Computed values

InAlP2 in space group P-4m2 doped to 6.8×10²⁰ cm⁻³ with Ge on the P sublattice (3.12% of sites), chemically ordered alloy, periodic neutral impurities, r2SCAN lattice of the undoped host, spin-orbit coupling neglected
functional: LAK on r2SCAN geometries
remark: not checked against measurements
computed mean position of the minority-spin Ge p level in the band gap with respect to the valence band top: 0.66 eV
computed onset of the minority-spin Ge p-derived gap state above the VBM: 0.60 eV
computed highest energy of the minority-spin Ge p-like gap state above the top of the valence band: 0.80 eV
occupancy of the minority-spin in-gap Ge p level: 0.0 %
fraction of the minority-spin Ge p in-gap state localized on Ge: 28 %